Compound  Symmetry  System  Method  C<sub>Q</sub>(⁷⁵As) [MHz]  Site spin magnetisation (Voronoi-cell integration) [electrons]
zinc-blende GaAs  F-43m  B on Ga's site next to Ga on As's site, charge -1, spin 1/2, about Cs symmetry, nucleus: As with 4 Ga at 2.45 to 2.51 Å, 3.95 Å from the atom with the most spin, mean of 2 alike  DD-PBE0 on HSE06 geometries  22.8  0.075